Q: What does PBEsol give for BaSrCl4 (space group R-3m)?
A: The lowest optical phonon at the zone centre (negative if imaginary) is 56.80 cm⁻¹, the mean electronic relative permittivity is 3.038, the long-wavelength refractive index (mean over directions) is 1.743 and the birefringence (extraordinary less ordinary index) is 0.001.

Task: estimate the PBEsol result for Li substituting for Pd in SrPd2GeP (space group I4mm) (1 in 10).
Answer: density of states within about 0.4 eV of the Fermi level 0.440 states/eV per atom